Calculations on Sr₂InSbO₆ [P2₁/c, monoclinic] with ensemble Monte Carlo (on r2SCAN's valleys corrected by HSE06) yield a mean electron velocity over the first 50 nm of travel (E = 300 kV/cm) of 1.53 10⁷ cm/s and an electron drift velocity vd at E = 300 kV/cm of 1.59 10⁷ cm/s.